Simulation summary

1. HfO2 (Pca2_1, No. 29), (Ta_Hf + Sr_Hf) complex, charge 0, spin 1/2, about C1 symmetry, nucleus: Hf with 7 O at 2.03 to 2.27 Å, 4.0 Å from the atom with the most spin: PBEsol on HSE06 geometries (remark: this charge is never the stable one; the electron may be partly the host's own; the isotropic part lacks core polarization) isotropic hyperfine coupling constant of ¹⁷⁷Hf 10.5 MHz, ¹⁷⁷Hf dipolar HFC A_dip (A∥ = A_iso + 2A_dip) 5.29 MHz